Calculated properties

According to DFT (r2SCAN), Ba₃CuRu₂O₉ [C2/m] has an enthalpy of formation of -1.99 eV atom⁻¹.
According to r2SCAN+U shifted to the HSE06 gap, CaCo₃Si₄O₁₂ [P1] has a zero-frequency electronic refractive index of 1.74, a clamped-ion dielectric permittivity ε(∞) of 3.02, a real refractive index (589 nm) of 1.76, a zero-frequency electronic birefringence Δn(0) of 0.037, a birefringence at 589 nm of 0.039 and an Abbe number of 55.
At the r2SCAN+U level, Ce₆PaO₁₂ [R3̄] shows a shortest Pa–O distance of 2.19 Å and a shortest Ce–O distance of 2.31 Å.
At the DFT (r2SCAN) level, BaSr₂Sc₂O₆ [I4/mmm] shows a conduction-band density-of-states effective mass of 2.1 m0, an effective density of states in the conduction band at 300 K of 7.4e+19 cm^-3, a CB1–CB2 separation of 3.04 eV, a hole effective mass mp* of 1.5 m0, a density of states effective mass of holes of 2.7 m0 and an effective valence band density of states (300 K) of 1.1e+20 cm^-3.